Computed values

Calculations on Mn3Co5 in Pmm2 with MEAM (force field) yield a Debye temperature from elastic wave velocities of 399.4 K.

With EAM (force field), we obtain for Cu$_3$Co$_2$Pt$_4$ in C2/m a Debye temperature from elastic wave velocities of 263.9 K.

Calculations on LaY5N6 in C2/m with DFT-r2SCAN yield a Debye temperature from elastic wave velocities of 573.6 K.

With DFT-HSE06, we obtain for ordered GaP$_{0.5}$Sb$_{0.5}$ in Pmc2$_1$ a Debye temperature from elastic wave velocities of 337.6 K.

With DFT (LDA), we obtain for VIrAl$_2$ in Fm$\bar{3}$m a Debye temperature from elastic wave velocities of 455.7 K.

Calculations on ZrPtSi$_2$ in Cmcm with DFT-PBEsol yield a Debye temperature from elastic wave velocities of 385.9 K.

With DFT-HSE06, we obtain for Ba2Sr4N3H3 in C2/m a Debye temperature from elastic wave velocities of 267.7 K.

With MACE-MPA-0 (machine-learned potential), we obtain for In$_3$Au$_2$P$_5$ in C2/m a Debye temperature from elastic wave velocities of 244.8 K.

With PET-OMat-S (machine-learned potential), we obtain for Ni2BiSbP2 in P21 a Debye temperature from elastic wave velocities of 292.8 K.

Calculations on Na2NiSe2 in Cmc21 with DFT-r2SCAN yield a Debye temperature from elastic wave velocities of 243.1 K.

Calculations on Ta$_2$WCo$_{12}$ in I4/m with PET-OMat-S (machine-learned potential) yield a Debye temperature from elastic wave velocities of 412.4 K.

With DFT-PBEsol, we obtain for BaAgCrTe3 in P21/m a Debye temperature from elastic wave velocities of 191.3 K.

Calculations on ordered Cd$_{0.8}$Zn$_{0.2}$Se in R3m with DFT-PBEsol yield a Debye temperature from elastic wave velocities of 193.7 K.

Calculations on Zr$_4$Co in Ibam with DFT-PBEsol yield a Debye temperature from elastic wave velocities of 203.2 K.

With DFT-PBEsol, we obtain for Hf2Zr3Rh3 in Immm a Debye temperature from elastic wave velocities of 251.5 K.

With PET-MAD-S 1.6 (machine-learned potential), we obtain for Y$_8$Au$_4$MgInGa$_2$ in P2/m a Debye temperature from elastic wave velocities of 195.8 K.

Calculations on YZrP2 in R-3m with DFT-PBEsol yield a Debye temperature from elastic wave velocities of 464.4 K.

With DFT-PBEsol, we obtain for BaInAgSSe2 in Cmcm a Debye temperature from elastic wave velocities of 170.3 K.

Calculations on Sn2GeTe4 in C2/m with DFT-r2SCAN yield a Debye temperature from elastic wave velocities of 171.7 K.

With DFT-PBEsol, we obtain for KBa2BiO5 in Immm a Debye temperature from elastic wave velocities of 262.3 K.

With DFT-r2SCAN, we obtain for ordered In$_{0.25}$Al$_{0.75}$P in Pmm2 a Debye temperature from elastic wave velocities of 466.1 K.

With DFT-PBEsol, we obtain for Ti3Fe5RuGe3 in Imm2 a Debye temperature from elastic wave velocities of 566.3 K.

With PET-OMAD-S (machine-learned potential), we obtain for ordered In$_{0.2}$Al$_{0.8}$As$_{0.6}$Sb$_{0.4}$ in Imm2 a Debye temperature from elastic wave velocities of 287.7 K.

Calculations on BaRa3Te4 in Pm-3m with DFT-HSE06 yield a Debye temperature from elastic wave velocities of 153.1 K.

Calculations on ZnGa2S2Te2 in P1 with DFT-PBEsol yield a Debye temperature from elastic wave velocities of 249.0 K.

With PET-OMat-S (machine-learned potential), we obtain for V2OH2F2 in C2/c a Debye temperature from elastic wave velocities of 462.2 K.

With DFT-PBEsol, we obtain for Ba2AuN in R3m a Debye temperature from elastic wave velocities of 163.7 K.

Calculations on InGa$_4$BP$_6$ in Cm with MACE-MPA-0 (machine-learned potential) yield a Debye temperature from elastic wave velocities of 374.2 K.

With PET-OMat-S (machine-learned potential), we obtain for ScRu$_2$CP in Cmcm a Debye temperature from elastic wave velocities of 406.2 K.

Calculations on ScInLa$_2$Se$_6$ in Pm with MACE-MPA-0 (machine-learned potential) yield a Debye temperature from elastic wave velocities of 186.0 K.

With DFT-r2SCAN, we obtain for Ga2Al3N5 in Imm2 a Debye temperature from elastic wave velocities of 787.7 K.

With DFT-PBEsol, we obtain for Ni$_2$Zr$_2$Ge$_3$ in Cmcm a Debye temperature from elastic wave velocities of 415.5 K.